Calculated properties

Task: estimate the r2SCAN result for Cu on Hf's site in HfSiO4 (space group I41/amd).
Answer: nearest-neighbour Cu–O distance, charge state -3 2.17 Å and displacement of Cu from the lattice site in charge state -3 0.01 Å

Q: What does r2SCAN give for a Cu-for-La substitution in hexagonal La$_{2}$O$_{3}$ (space group P-3m1)?
A: The nearest-neighbour Cu–O distance, charge state 0 is 1.84 Å, the displacement of Cu from the lattice site in charge state 0 is 1.07 Å, the nearest-neighbour Cu–O distance, charge state -1 is 1.91 Å, the displacement of Cu from the lattice site in charge state -1 is 1.03 Å, the nearest-neighbour Cu–O distance, charge state -2 is 1.84 Å and the displacement of Cu from the lattice site in charge state -2 is 1.07 Å.

Q: What does r2SCAN give for interstitial Cu in MgZnO2 (space group Pmc21) (an ordered alloy)?
A: The nearest-neighbour Cu–O distance, charge state +2 is 2.00 Å.